According to PET-MAD-S 1.6 (machine-learned potential), the (100) face of ZrTi₅N₆ (C2/m, monoclinic) (6.4 Å film) has a surface energy of 1.62 J/m².

According to LDA, the (110) surface of stishovite (SiO2) (P42/mnm) (15.0 Å film) (remark: doubtful: it includes the strain energy of another functional's geometry) has a surface energy of 1.61 J/m². In the lab, SiO2 (amorphous) shows a mean surface energy of 0.27 J/m² (surface enthalpy).

According to LDA, the (110) face of D03 Fe₃Ga (Fm-3m, cubic) (8.0 Å film) (remark: doubtful: it includes the strain energy of another functional's geometry) has a surface energy of 2.52 J/m².

At the PBEsol level, the (010) face of LiTaO₃ (Cmcm, orthorhombic) (7.5 Å film) shows a surface energy of 3.13 J/m².